Relaxed structures from a DFT study of interstitial Pd in MgZnO2 (Pmc21)

They can include metastable forms and reference structures, such as a clean host or a free molecule. Learned potentials proposed many of the starting structures, and made any amorphous part.

A periodic cell (Mg16O32PdZn16), relaxed in r2SCAN:
65
Lattice="-6.5291 5.614 5.1527 -6.5291 5.614 -5.1527 -6.5291 -5.614 5.1527" pbc="T T T"
O -6.671 4.854 -4.206
Mg -6.654 4.77 -2.178
O -4.891 3.815 -2.022
O -9.755 6.411 -2.038
O -8.228 3.681 -1.938
Pd -11.42 8.68 -0.984
Mg -6.583 0.906 -0.032
Mg -3.202 0.904 -0.031
Mg -13.072 0.958 0.025
Mg -9.766 0.96 0.024
Zn -8.269 3.73 0.02
Zn -11.421 3.759 -0.019
Mg -9.807 6.578 -0.033
Zn -4.888 3.757 0.171
O -6.614 4.788 0.34
O -4.893 1.77 0.403
O -11.419 1.865 0.551
O -8.142 1.882 0.603
O -13.014 4.721 0.63
O -9.829 4.724 0.631
O -11.42 7.462 0.726
O -9.642 -0.759 0.942
Zn -11.422 9.743 1.076
Zn -4.891 1.559 2.328
O -4.891 3.842 2.31
Mg -6.587 4.722 2.377
Mg -6.53 -1.054 2.499
Mg -3.25 -1.053 2.497
Zn -11.417 1.906 2.538
Zn -14.725 1.894 2.582
Zn -8.112 1.896 2.585
Mg -13.048 4.656 2.593
Mg -9.791 4.658 2.593
Zn -14.671 7.474 2.557
Zn -11.421 7.449 2.732
Mg -9.658 -0.845 2.965
O -6.558 0.796 3.114
O -14.721 3.791 3.136
O -8.118 3.793 3.139
O -8.084 -1.932 3.212
O -4.889 -1.883 3.152
O -13.054 1.082 3.233
O -9.781 1.08 3.233
O -11.419 3.774 3.158
O -16.295 6.499 3.189
O -13.077 6.518 3.176
O -9.763 6.519 3.177
Mg -6.503 0.961 5.118
Zn -14.832 3.781 5.136
Zn -11.42 3.754 5.129
Zn -8.009 3.776 5.141
Zn -8.044 -1.889 5.17
Mg -13.064 1.111 5.169
Mg -9.775 1.109 5.167
O -9.693 -0.826 5.494
O -14.735 1.903 5.736
O -8.102 1.899 5.735
O -13.083 4.649 5.694
O -9.758 4.648 5.693
O -8.17 -3.736 5.753
O -11.419 1.899 5.817
Mg -9.723 -0.893 7.529
Zn -14.699 1.86 7.711
Zn -11.417 1.83 7.8
O -13.071 0.887 8.342

A periodic cell (Mg16O32PdZn16), relaxed in r2SCAN with forces of up to 0.26 eV/Å left:
65
Lattice="-6.5291 5.614 5.1527 -6.5291 5.614 -5.1527 -6.5291 -5.614 5.1527" pbc="T T T"
Mg -6.609 4.647 -2.574
O -4.988 3.674 -2.158
O -8.212 3.687 -2.038
O -9.803 6.504 -2.012
Mg -6.532 0.981 -0.056
Zn -4.939 3.736 -0.122
Zn -11.44 3.753 -0.054
Zn -8.171 3.752 -0.055
Mg -3.277 0.99 0.009
Mg -9.805 6.527 -0.041
Zn -11.627 9.236 0.278
Mg -9.808 1 0.373
O -11.515 1.907 0.559
O -8.101 1.906 0.562
O -4.907 1.905 0.573
O -13.096 4.666 0.561
O -9.806 4.667 0.559
O -6.519 4.667 0.565
O -11.445 7.346 0.613
O -13.131 10.388 0.634
Mg -3.276 -0.981 2.532
Zn -11.59 1.949 2.512
Zn -8.023 1.956 2.514
Mg -13.176 4.633 2.547
Mg -9.805 4.662 2.523
Zn -14.769 7.414 2.511
Mg -6.477 -0.959 2.584
Zn -14.706 1.867 2.567
Zn -4.899 1.865 2.568
Mg -6.435 4.64 2.55
Zn -11.453 7.375 2.588
Mg -9.811 -0.978 2.686
O -9.805 1.046 2.756
O -8.1 -1.93 2.996
O -4.874 -1.92 3.116
O -11.463 3.807 3.108
O -8.146 3.811 3.112
O -13.122 6.499 3.139
O -13.085 0.886 3.178
O -6.527 0.893 3.182
O -9.805 6.504 3.205
O -14.605 3.616 3.418
O -5.004 3.617 3.415
O -16.34 6.462 3.478
Mg -16.333 4.439 3.712
Mg -9.807 1.234 4.73
O -9.815 -0.813 4.818
Zn -8.156 -1.869 5.034
Mg -6.555 -4.631 5.097
Mg -13.037 0.928 5.139
Mg -6.577 0.929 5.143
Zn -11.439 3.842 5.087
Zn -8.175 3.839 5.091
Zn -14.517 3.627 5.437
O -11.441 1.959 5.599
O -8.175 1.956 5.604
O -8.179 -3.704 5.724
O -16.337 4.591 5.725
O -9.806 4.74 5.727
O -14.696 1.736 5.764
O -13.01 4.775 5.792
Pd -9.818 -0.144 6.764
Zn -14.692 1.773 7.737
Zn -11.382 1.812 7.659
O -13.024 0.894 8.292

A periodic cell (Mg16O32PdZn16, charge +2, atomic moments summing to 1.9 μB), relaxed in r2SCAN:
65
Lattice="-6.5291 5.614 5.1527 -6.5291 5.614 -5.1527 -6.5291 -5.614 5.1527" pbc="T T T"
Mg -9.787 4.627 -2.568
Mg -6.519 4.551 -2.393
O -8.191 3.681 -2.003
O -4.829 3.705 -2.004
O -9.821 6.502 -2.004
Mg -6.556 0.948 0.029
Mg -9.781 0.951 0.015
Zn -11.389 3.734 -0.011
Zn -8.209 3.709 -0.017
Zn -4.844 3.721 -0.037
Mg -13.011 6.488 0.049
Mg -9.805 6.566 -0.033
Zn -11.421 9.361 0.011
Mg -3.421 1.04 0.144
O -6.52 4.682 0.376
O -8.162 1.863 0.636
O -13.024 4.622 0.63
O -9.774 4.721 0.601
O -11.411 7.469 0.605
O -11.272 1.937 0.745
O -5.003 1.908 0.672
O -13.068 10.295 0.704
Mg -12.898 1.039 0.985
Mg -6.44 4.556 2.33
Mg -9.785 4.664 2.546
Mg -9.759 -0.957 2.579
Mg -6.503 -0.963 2.61
Zn -8.111 1.823 2.606
Mg -16.318 4.639 2.61
Mg -13.024 4.646 2.595
Zn -11.408 7.457 2.572
Zn -14.781 1.919 2.73
Zn -4.941 1.872 2.653
Zn -14.679 7.391 2.664
Zn -11.192 1.969 2.759
O -13.004 0.943 3.021
O -8.137 -1.874 3.17
O -4.88 -1.897 3.161
O -6.519 0.891 3.244
O -14.666 3.776 3.175
O -11.379 3.814 3.236
O -8.094 3.779 3.186
O -4.898 3.75 3.186
O -16.344 6.506 3.203
O -13.006 6.51 3.217
O -9.702 6.544 3.249
O -9.703 0.88 3.272
Pd -7.864 5.716 4.337
Zn -8.121 -1.894 5.145
Mg -13.029 0.983 5.091
Mg -9.773 0.851 5.23
Zn -14.678 3.818 5.158
Zn -11.416 3.759 5.208
Zn -8.191 3.485 5.329
O -14.692 1.889 5.584
O -11.384 1.856 5.704
O -9.713 4.717 5.743
O -8.152 -3.803 5.786
O -9.768 -1.013 5.796
O -8.129 1.695 5.83
O -16.328 4.702 5.769
O -13.033 4.701 5.797
Zn -14.685 1.984 7.535
Zn -11.412 1.853 7.724
O -13.088 0.857 7.969

A periodic cell (Mg16O32PdZn16), relaxed in r2SCAN with forces of up to 0.22 eV/Å left:
65
Lattice="-6.5291 5.614 5.1527 -6.5291 5.614 -5.1527 -6.5291 -5.614 5.1527" pbc="T T T"
Mg -6.529 4.65 -2.471
O -8.237 3.696 -2.16
O -4.82 3.696 -2.161
O -9.807 6.52 -1.976
O -6.529 4.821 -0.34
Mg -9.781 1.001 -0.06
Mg -3.276 1 -0.059
Zn -11.425 3.765 -0.059
Zn -8.187 3.762 -0.123
Zn -4.871 3.762 -0.124
Mg -6.528 1.01 0.004
Mg -9.759 6.56 -0.015
Zn -11.239 9.258 0.278
Mg -13.058 1.018 0.373
O -11.35 1.923 0.558
O -8.157 1.928 0.568
O -4.899 1.928 0.568
O -13.058 4.683 0.554
O -9.772 4.684 0.56
O -11.418 7.367 0.606
O -13.057 10.224 0.568
Pd -6.533 5.49 1.604
Mg -6.528 -0.966 2.528
Zn -14.839 1.969 2.513
Zn -11.276 1.969 2.512
Mg -13.057 4.677 2.518
Mg -9.686 4.654 2.545
Mg -9.728 -0.944 2.578
Mg -3.33 -0.946 2.577
Zn -8.151 1.877 2.565
Zn -4.905 1.877 2.565
Zn -14.701 7.399 2.579
Zn -11.415 7.399 2.579
O -13.058 1.061 2.751
O -8.126 -1.907 3.111
O -4.931 -1.909 3.111
O -6.528 0.902 3.14
O -14.716 3.826 3.107
O -11.398 3.826 3.107
O -16.368 6.52 3.135
O -9.748 6.521 3.135
O -9.779 0.908 3.178
O -13.058 6.521 3.2
O -8.255 3.631 3.411
O -4.799 3.631 3.411
Mg -6.527 4.456 3.708
Mg -13.057 1.255 4.724
Zn -8.162 -1.848 5.094
Mg -9.827 0.946 5.138
Mg -6.528 0.929 5.11
Zn -14.69 3.864 5.086
Zn -11.424 3.862 5.086
Zn -8.345 3.644 5.43
O -14.692 1.979 5.595
O -11.424 1.977 5.597
O -8.237 -3.691 5.712
O -9.814 -0.93 5.712
O -13.056 4.76 5.723
O -8.167 1.753 5.759
O -16.263 4.794 5.785
O -9.851 4.793 5.784
Mg -9.898 -0.961 7.697
Zn -14.634 1.823 7.654
Zn -11.485 1.82 7.656
O -13.059 0.866 8.624

A periodic cell (Mg16O32PdZn16, charge +1, atomic moments summing to 0.9 μB), relaxed in r2SCAN with forces of up to 0.14 eV/Å left:
65
Lattice="-6.5291 5.614 5.1527 -6.5291 5.614 -5.1527 -6.5291 -5.614 5.1527" pbc="T T T"
O -6.637 4.798 -4.266
Mg -6.653 4.761 -2.199
O -4.891 3.807 -2.029
O -9.82 6.511 -1.983
O -8.242 3.707 -1.947
Pd -11.419 8.625 -0.983
Mg -6.59 0.911 -0.074
Mg -3.192 0.912 -0.073
Mg -13.067 0.952 0.022
Mg -9.773 0.951 0.022
Zn -11.42 3.744 -0.005
Zn -8.255 3.706 0.015
Mg -13.054 6.538 0.039
Mg -9.786 6.536 0.039
Zn -4.893 3.765 0.134
O -4.891 1.786 0.33
O -6.603 4.78 0.332
O -11.419 1.852 0.562
O -8.14 1.86 0.607
O -13.024 4.688 0.644
O -9.814 4.686 0.643
O -11.419 7.456 0.729
O -9.677 -0.819 0.884
Zn -11.422 9.71 1.111
Zn -4.889 1.574 2.226
O -4.892 3.81 2.339
Mg -6.588 4.744 2.35
Mg -6.514 -0.989 2.537
Mg -3.267 -0.99 2.538
Zn -11.415 1.912 2.542
Zn -14.725 1.902 2.584
Zn -8.112 1.901 2.586
Mg -13.06 4.634 2.603
Mg -9.779 4.634 2.603
Zn -14.7 7.486 2.563
Zn -11.417 7.43 2.752
Mg -9.659 -0.854 2.95
O -13.091 6.515 3.138
O -9.746 6.515 3.139
O -8.069 -1.903 3.205
O -4.891 -1.853 3.167
O -6.487 0.898 3.17
O -13.064 1.069 3.208
O -9.771 1.066 3.211
O -14.755 3.792 3.156
O -11.419 3.773 3.182
O -8.085 3.791 3.158
O -16.315 6.503 3.189
Mg -13.054 1.106 5.149
Zn -8.053 -1.905 5.166
Mg -9.786 1.104 5.151
Zn -14.769 3.769 5.156
Zn -11.421 3.765 5.154
Zn -8.074 3.771 5.158
O -9.71 -0.837 5.485
O -14.721 1.896 5.738
O -8.119 1.898 5.739
O -13.075 4.685 5.726
O -9.767 4.686 5.727
O -8.171 -3.751 5.759
O -11.42 1.904 5.81
Mg -9.724 -0.871 7.502
Zn -14.671 1.878 7.714
Zn -11.422 1.867 7.795
O -13.058 0.89 8.342

A periodic cell (Mg16O32PdZn16, charge +4), relaxed in r2SCAN with forces of up to 0.27 eV/Å left:
65
Lattice="-6.5291 5.614 5.1527 -6.5291 5.614 -5.1527 -6.5291 -5.614 5.1527" pbc="T T T"
Mg -6.575 4.659 -2.594
O -4.936 3.786 -2.019
O -8.232 3.848 -1.941
O -10.028 6.527 -1.833
Pd -11.547 5.7 -0.757
Mg -6.572 1.055 -0.185
Mg -3.275 1.029 -0.123
Zn -11.484 9.396 -0.092
Zn -8.157 3.77 0.003
Zn -4.929 3.861 -0.029
Mg -9.793 0.856 0.073
Zn -11.447 3.385 0.136
Mg -9.565 6.781 0.197
O -4.927 1.928 0.409
O -12.966 4.791 0.511
O -10.023 4.819 0.471
O -11.461 7.374 0.469
O -8.183 1.89 0.587
O -6.587 4.756 0.594
O -13.113 10.221 0.591
O -11.466 1.643 0.673
Mg -13.296 6.755 0.817
Mg -6.642 -0.949 2.346
Zn -4.944 2.047 2.334
Mg -3.247 -0.903 2.457
Zn -14.6 1.951 2.503
Mg -9.842 4.672 2.531
Mg -9.819 -0.966 2.557
Zn -11.433 1.795 2.65
Zn -8.188 1.887 2.585
Mg -13.053 4.632 2.636
Mg -6.575 4.704 2.558
Zn -14.957 7.633 2.674
Zn -11.372 7.56 2.666
O -13.133 6.613 2.892
O -9.772 6.566 3.029
O -11.43 3.713 3.087
O -14.729 3.774 3.086
O -8.207 3.763 3.078
O -4.936 3.794 3.105
O -8.166 -1.809 3.152
O -13.126 0.916 3.178
O -9.767 0.902 3.161
O -6.408 0.88 3.155
O -4.967 -1.634 3.257
O -16.417 6.55 3.267
Zn -8.216 -1.819 5.098
Mg -13.018 1.001 5.14
Mg -9.845 0.996 5.122
Zn -14.69 3.821 5.071
Zn -11.415 3.798 5.087
Zn -8.247 3.811 5.065
Mg -6.598 -4.751 5.178
O -13.06 4.808 5.556
O -8.187 -3.706 5.721
O -9.801 -0.862 5.738
O -16.359 4.585 5.739
O -9.836 4.81 5.683
O -14.512 2.017 5.794
O -11.434 1.955 5.773
O -8.393 2.026 5.835
Mg -9.833 -0.906 7.703
Zn -11.476 1.795 7.704
Zn -14.613 1.939 7.773
O -13.062 0.942 8.381

A periodic cell (Mg40O80PdZn40, charge +4), relaxed in r2SCAN with forces of up to 0.16 eV/Å left:
161
Lattice="13.0582 0 0 6.5291 5.614 -10.3053 6.5291 11.228 5.1527" pbc="T T T"
O 8.208 7.311 -9.522
Pd 8.262 5.588 -8.417
Zn 11.5 7.537 -7.779
Zn 17.874 7.549 -7.784
Mg 13.073 10.289 -7.775
Mg 16.317 10.297 -7.782
Mg 13.071 4.668 -7.741
Mg 16.243 4.659 -7.732
Zn 14.694 7.508 -7.746
Mg 9.857 10.412 -7.712
Mg 19.527 10.416 -7.718
Mg 6.274 4.489 -7.487
Zn 8.149 7.878 -7.445
O 6.716 6.452 -7.206
O 9.687 6.488 -7.159
O 11.418 9.374 -7.164
O 14.698 9.377 -7.174
O 17.97 9.374 -7.167
O 13.065 12.159 -7.156
O 16.312 12.159 -7.153
O 13.046 6.536 -7.135
O 16.348 6.529 -7.141
O 21.22 9.664 -7.077
O 19.544 12.26 -7.121
O 22.888 12.255 -7.099
Mg 9.979 4.528 -6.811
Zn 14.72 14.85 -5.308
Zn 14.71 3.753 -5.169
Mg 13.088 6.597 -5.155
Mg 16.311 6.587 -5.153
Zn 11.459 9.397 -5.162
Zn 14.701 9.384 -5.181
Zn 17.933 9.383 -5.156
Mg 13.057 12.18 -5.192
Mg 16.327 12.175 -5.19
Zn 24.312 14.895 -5.21
Zn 21.19 14.994 -5.166
Zn 4.772 3.695 -5.065
Mg 6.528 6.595 -5.129
Mg 19.564 12.248 -5.15
Mg 22.85 12.22 -5.132
Zn 17.983 14.975 -5.13
Zn 11.697 3.608 -5.008
Mg 9.792 6.674 -5.023
Zn 8.148 9.515 -5.035
Zn 8.082 3.701 -4.94
O 9.83 4.681 -4.775
O 8.136 7.562 -4.659
O 6.476 4.7 -4.641
O 11.454 7.505 -4.602
O 14.701 7.51 -4.577
O 17.959 7.487 -4.628
O 13.075 10.336 -4.564
O 16.319 10.332 -4.559
O 19.535 10.375 -4.557
O 14.69 13.088 -4.582
O 17.91 13.142 -4.551
O 21.214 13.13 -4.562
O 13.13 4.748 -4.484
O 16.287 4.729 -4.511
O 9.836 10.35 -4.548
O 11.457 13.121 -4.541
O 16.171 16.045 -4.507
O 19.554 15.962 -4.548
O 22.857 15.956 -4.541
O 13.275 16.025 -4.343
Mg 9.832 4.642 -2.67
Zn 8.162 1.84 -2.56
Zn 11.432 1.83 -2.556
Zn 4.915 1.866 -2.605
Zn 14.681 1.874 -2.622
Mg 6.495 4.67 -2.608
Mg 16.302 4.669 -2.552
Zn 8.143 7.498 -2.598
Zn 11.482 7.512 -2.589
Zn 14.695 7.513 -2.585
Zn 17.922 7.501 -2.612
Mg 9.803 10.265 -2.576
Mg 13.075 10.29 -2.593
Mg 16.31 10.284 -2.589
Mg 19.565 10.27 -2.587
Zn 11.379 13.016 -2.553
Zn 14.705 13.059 -2.63
Zn 17.978 13.052 -2.576
Zn 21.201 13.1 -2.571
Mg 13.095 4.682 -2.525
O 8.17 3.77 -2.121
O 6.515 6.54 -2.057
O 9.804 6.523 -2.127
O 8.155 9.362 -2.053
O 14.692 15.12 -2.063
O 4.885 3.748 -2.019
O 11.442 3.741 -2.047
O 13.074 6.546 -1.956
O 16.316 6.538 -1.977
O 11.446 9.381 -2.014
O 14.688 9.386 -1.982
O 17.935 9.369 -2.02
O 9.755 12.122 -1.978
O 19.592 12.124 -1.985
O 13.079 12.192 -1.982
O 16.308 12.181 -1.973
O 21.188 14.982 -1.985
O 14.695 3.714 -1.898
O 11.222 14.877 -1.909
O 18.125 14.879 -1.863
Mg 3.36 1.046 -0.123
Mg 13.02 1.009 -0.051
Zn 8.171 3.771 -0.073
Zn 11.406 3.777 -0.051
Mg 6.527 6.587 -0.069
Mg 9.802 6.579 -0.108
Zn 8.168 9.347 -0.057
Mg 6.551 0.985 -0.018
Mg 9.785 0.979 -0.016
Zn 4.928 3.787 -0.038
Zn 14.701 3.935 0.024
Mg 13.052 6.62 0.01
Mg 16.333 6.616 -0.011
Zn 11.428 9.373 -0.031
Zn 14.687 9.352 0.003
Zn 17.951 9.365 -0.039
Mg 16.332 12.149 -0.003
Mg 19.611 12.141 -0.032
Mg 9.775 12.174 -0.017
Mg 13.055 12.15 -0.005
O 6.549 4.715 0.547
O 9.796 4.715 0.536
O 8.172 7.463 0.502
O 4.921 1.9 0.573
O 8.172 1.897 0.565
O 11.432 1.884 0.569
O 3.291 4.715 0.62
O 13.041 4.705 0.611
O 11.4 7.491 0.562
O 14.696 7.472 0.609
O 17.974 7.489 0.57
O 9.784 10.304 0.558
O 13.051 10.297 0.612
O 16.327 10.294 0.599
O 19.598 10.286 0.561
O 17.974 13.008 0.619
O 11.425 13.054 0.577
O 14.697 13.072 0.563
O 21.207 13.103 0.573
Zn 4.934 7.524 2.539
Zn 8.161 7.453 2.478
Zn 11.376 7.546 2.545
Mg 6.536 10.278 2.507
Mg 9.774 10.291 2.507
Zn 14.693 7.526 2.593
Mg 13.035 10.276 2.58
Mg 16.318 10.279 2.558
O 8.154 9.36 3.096
O 9.785 12.159 3.123
O 11.367 9.423 3.223
O 14.684 9.411 3.177
O 17.985 9.418 3.192
O 16.324 12.146 3.177
O 19.613 12.127 3.187
O 13.056 12.154 3.172

A periodic cell (Mg40O80PdZn40, charge +4), relaxed in r2SCAN:
161
Lattice="13.0582 0 0 6.5291 5.614 -10.3053 6.5291 11.228 5.1527" pbc="T T T"
Mg 13.059 4.627 -7.754
Mg 16.328 4.622 -7.775
Zn 14.692 7.452 -7.757
Mg 6.521 4.596 -7.718
Mg 9.791 4.6 -7.707
Zn 11.431 7.433 -7.721
Zn 17.944 7.428 -7.742
Mg 9.795 10.223 -7.7
Mg 13.059 10.245 -7.717
Mg 16.309 10.244 -7.727
Zn 8.171 7.317 -7.593
Mg 19.598 10.149 -7.619
O 13.065 6.5 -7.161
O 16.318 6.49 -7.166
O 11.419 9.327 -7.163
O 14.687 9.328 -7.17
O 17.938 9.318 -7.159
O 21.246 9.269 -7.197
O 22.915 12.117 -7.217
O 6.488 6.473 -7.096
O 9.841 6.469 -7.072
O 13.09 12.101 -7.091
O 16.256 12.088 -7.069
Zn 14.705 3.742 -5.25
Mg 19.557 12.152 -5.25
Zn 4.905 3.709 -5.184
Zn 11.401 3.698 -5.204
Mg 13.073 6.53 -5.211
Mg 16.332 6.527 -5.219
Zn 8.187 9.29 -5.158
Zn 11.454 9.299 -5.159
Zn 14.688 9.346 -5.203
Zn 17.918 9.308 -5.165
Mg 9.832 12.125 -5.179
Zn 21.219 14.99 -5.153
Zn 8.16 3.708 -5.132
Mg 6.523 6.503 -5.137
Mg 9.832 6.514 -5.106
Mg 13.075 12.141 -5.122
Mg 16.29 12.134 -5.101
Zn 14.683 14.918 -5.141
Zn 24.473 14.929 -5.144
Zn 17.961 14.96 -5.112
O 19.591 10.273 -4.666
O 21.216 13.046 -4.735
O 13.062 4.658 -4.625
O 16.314 4.68 -4.562
O 8.167 7.418 -4.571
O 14.709 7.436 -4.621
O 9.807 10.252 -4.597
O 11.426 13.043 -4.593
O 17.959 13.045 -4.636
O 19.593 15.919 -4.572
O 22.851 15.913 -4.587
O 6.516 4.649 -4.531
O 9.806 4.647 -4.532
O 11.483 7.421 -4.49
O 17.934 7.421 -4.525
O 16.318 10.249 -4.539
O 13.064 10.256 -4.55
O 14.684 13.053 -4.53
O 13.041 15.844 -4.532
O 16.322 15.849 -4.521
Mg 12.965 4.569 -2.717
Zn 14.682 7.609 -2.725
Mg 19.613 10.275 -2.657
Zn 21.224 13.067 -2.701
Zn 14.678 1.722 -2.624
Zn 4.908 1.849 -2.604
Zn 11.408 1.831 -2.611
Zn 8.164 1.861 -2.568
Mg 6.538 4.618 -2.578
Mg 9.777 4.62 -2.576
Mg 16.374 4.606 -2.644
Zn 8.197 7.457 -2.585
Zn 18.143 7.56 -2.613
Mg 9.8 10.242 -2.607
Mg 13.053 10.274 -2.583
Mg 16.333 10.271 -2.576
Zn 11.428 13.066 -2.598
Zn 17.962 13.068 -2.626
Zn 11.412 7.483 -2.525
Zn 14.688 13.084 -2.55
O 21.226 14.931 -2.062
O 4.886 3.743 -1.978
O 8.157 3.743 -1.96
O 11.415 3.719 -1.995
O 6.536 6.494 -1.96
O 9.829 6.498 -1.967
O 8.158 9.335 -2.027
O 11.441 9.334 -1.978
O 14.694 9.363 -1.984
O 17.975 9.358 -1.998
O 9.773 12.121 -2.038
O 13.05 12.122 -1.968
O 16.34 12.127 -1.987
O 19.611 12.131 -2.046
O 11.405 14.939 -2
O 17.968 14.934 -2.022
O 14.685 14.956 -1.957
O 13.211 6.417 -1.941
O 14.651 3.929 -1.807
O 16.117 6.435 -1.76
Pd 14.59 5.646 -0.69
Mg 9.782 12.211 -0.065
Mg 19.609 12.215 -0.07
Mg 3.304 0.837 0.019
Mg 13.011 0.836 0.017
Mg 6.53 0.956 0.006
Mg 9.795 0.95 -0.008
Zn 4.972 3.689 -0.037
Zn 8.17 3.742 0.014
Zn 11.368 3.706 -0.049
Mg 6.616 6.569 0.011
Mg 9.78 6.576 0.001
Zn 8.172 9.373 -0.022
Zn 11.385 9.43 0.004
Zn 14.68 9.395 -0.026
Zn 18.043 9.45 -0.001
Mg 13.058 12.173 0.001
Mg 16.327 12.165 -0.012
Zn 14.708 3.349 0.239
Mg 16.583 6.738 0.26
O 16.132 4.777 0.53
O 14.691 7.332 0.519
O 4.862 1.867 0.59
O 8.165 1.866 0.57
O 11.453 1.871 0.578
O 6.498 4.703 0.611
O 9.826 4.707 0.606
O 13.168 4.745 0.563
O 8.192 7.5 0.597
O 13.068 10.274 0.609
O 16.328 10.253 0.581
O 9.768 10.37 0.593
O 19.642 10.377 0.601
O 11.414 13.068 0.581
O 14.697 13.051 0.6
O 17.969 13.059 0.57
O 21.224 13.135 0.607
O 1.629 1.588 0.693
O 11.26 7.597 0.713
O 18.165 7.594 0.663
Mg 12.871 6.705 0.922
Zn 8.139 7.491 2.583
Mg 6.542 10.279 2.569
Mg 9.77 10.313 2.56
Mg 13.05 10.299 2.585
Mg 16.336 10.282 2.566
Zn 5.025 7.53 2.672
Zn 11.159 7.62 2.732
Zn 14.774 7.503 2.808
O 13.024 6.523 2.954
O 14.688 9.368 3.119
O 8.168 9.372 3.169
O 11.408 9.449 3.197
O 17.963 9.396 3.169
O 16.325 12.138 3.175
O 9.778 12.191 3.209
O 13.049 12.158 3.188
O 19.591 12.166 3.206

A periodic cell (Mg16O32PdZn16, charge +2, atomic moments summing to 1.9 μB), relaxed in r2SCAN with forces of up to 0.13 eV/Å left:
65
Lattice="-6.5291 5.614 5.1527 -6.5291 5.614 -5.1527 -6.5291 -5.614 5.1527" pbc="T T T"
Mg -6.704 4.589 -2.474
O -4.909 3.82 -1.99
O -9.783 6.552 -1.977
O -8.284 3.724 -1.941
Mg -9.718 1.074 -0.277
Zn -11.425 9.271 -0.225
Mg -6.537 0.995 0
Mg -3.244 0.99 -0.018
Zn -11.394 3.81 -0.004
Zn -8.226 3.767 0.041
Mg -9.784 6.603 -0.011
Zn -5.01 3.716 0.098
O -6.575 4.745 0.536
O -11.379 1.855 0.558
O -8.176 1.887 0.573
O -4.886 1.862 0.561
O -9.804 4.751 0.627
O -11.416 7.511 0.557
O -12.983 10.322 0.63
O -12.99 4.753 0.655
Pd -11.156 -0.069 1.721
Zn -4.901 1.828 2.544
Mg -6.557 4.678 2.506
Zn -14.65 7.52 2.513
Zn -11.399 7.523 2.534
Mg -6.529 -0.93 2.556
Mg -3.307 -0.926 2.57
Zn -14.688 1.869 2.586
Zn -8.174 1.881 2.551
Mg -13.052 4.778 2.612
Mg -9.76 4.763 2.582
Zn -11.448 2.145 2.76
O -16.329 6.558 2.917
O -4.911 3.752 2.976
O -12.985 0.914 3.13
O -14.664 3.774 3.09
O -8.164 3.775 3.141
O -4.912 -1.847 3.173
O -6.546 0.934 3.156
O -11.405 3.944 3.217
O -13.045 6.64 3.186
O -9.77 6.627 3.17
O -8.025 -1.914 3.278
O -9.817 0.954 3.252
Mg -9.655 -1.019 3.499
Mg -6.542 -4.64 5.074
Mg -13.067 1.004 5.129
Mg -6.506 0.979 5.118
Zn -14.685 3.779 5.113
Zn -8.16 3.785 5.107
Zn -11.423 3.861 5.209
Zn -7.959 -1.939 5.289
Mg -9.791 1.079 5.306
O -16.359 4.776 5.378
O -9.764 -0.924 5.55
O -14.688 1.914 5.697
O -8.104 1.927 5.698
O -11.465 1.952 5.682
O -13.088 4.741 5.744
O -8.13 -3.786 5.769
O -9.751 4.738 5.757
Mg -9.778 -0.968 7.622
Zn -14.665 1.902 7.677
Zn -11.485 1.92 7.676
O -13.053 0.911 8.284

A periodic cell (Mg16O32PdZn16, charge +2, atomic moments summing to 1.9 μB), relaxed in r2SCAN with forces of up to 0.13 eV/Å left:
65
Lattice="-6.5291 5.614 5.1527 -6.5291 5.614 -5.1527 -6.5291 -5.614 5.1527" pbc="T T T"
Mg -6.501 4.752 -2.698
Mg -9.779 4.63 -2.58
O -4.897 3.746 -2.003
O -8.106 3.755 -1.96
O -9.774 6.502 -1.993
Pd -6.471 2.814 -0.822
Mg -9.767 0.945 0.046
Mg -3.232 0.939 0.031
Mg -13.031 0.983 -0.02
Zn -11.457 3.704 0.036
Mg -9.801 6.577 -0.028
Zn -11.391 9.387 -0.036
Mg -6.503 0.635 0.215
Zn -8.393 3.855 0.228
Zn -4.63 3.858 0.36
O -11.423 7.501 0.536
O -13.032 10.323 0.517
O -11.394 1.843 0.624
O -8.072 1.862 0.566
O -4.919 1.854 0.574
O -6.503 4.627 0.607
O -13.035 4.714 0.624
O -9.926 4.768 0.709
Zn -14.74 7.423 2.496
Zn -11.29 7.435 2.47
Mg -9.755 -0.983 2.577
Zn -8.133 1.843 2.614
Zn -4.869 1.837 2.625
Zn -14.662 1.864 2.602
Zn -11.404 1.859 2.605
Mg -13.024 4.623 2.589
Mg -6.511 4.652 2.626
Mg -6.5 -1.08 2.686
Mg -16.223 4.677 2.697
Mg -9.819 4.664 2.679
O -6.501 0.855 3.119
O -8.156 3.732 3.122
O -4.843 3.742 3.097
O -8.171 -1.915 3.218
O -4.829 -1.918 3.219
O -13.034 0.918 3.196
O -9.755 0.89 3.16
O -14.628 3.725 3.226
O -11.42 3.724 3.221
O -16.279 6.54 3.245
O -9.771 6.531 3.23
O -13.022 6.507 3.262
Mg -6.503 0.941 5.111
Mg -9.724 0.966 5.127
Zn -8.143 3.761 5.124
Zn -8.089 -1.91 5.186
Mg -13.027 0.924 5.157
Zn -14.675 3.628 5.197
Zn -11.375 3.631 5.191
O -8.104 1.884 5.715
O -8.14 -3.771 5.774
O -14.684 1.758 5.763
O -11.371 1.76 5.764
O -16.276 4.669 5.753
O -9.779 4.67 5.758
O -9.602 -0.839 5.874
O -13.025 4.452 5.886
Zn -14.663 1.832 7.741
Zn -11.388 1.827 7.743
O -13.028 0.905 8.325
